At the DFT (r2SCAN) level, a Zn atom (bonded to 3 O and 1 H; to 4 O without the defect; 1.73 Å from the defect) at interstitial H (charge -1; as H on metal; nearest metals Zn at 1.7 Å, Zn at 1.7 Å, Ga at 2.2 Å, In at 2.8 Å and In at 3.0 Å) in amorphous-phase InGaZnO4 (remark: not checked against measurements; a learned potential made the glass; usually not the lowest form at this charge; without the cell's charged background, about 0.2 eV higher per unit of positive charge; with the core hole its sign may differ) shows an initial-state Zn 1s binding-energy shift (relative to its element's mean in the defect-free film) of -0.12 eV and an initial-state Zn 1s binding-energy shift (relative to the same atom without the defect) of -0.06 eV.